amorphous SiO₂ surface with 4.1 OH groups per nm², band of the antisymmetric Si-C stretch of CH3 bonded to Si (mixed with the rock of CH3 bonded to Si; motion of the slab's own bonds; 2 modes per cell) at the reacting site after the step O-H* + SiMe3Cl → O-SiMe3* + HCl, in-plane cell area of 1.5 nm² | GGA-PBEsol (remark: one small patch, and a learned potential made the glass; the product may have lower forms) | d_avg of the bonds involved in the stretching mode 1.869 Å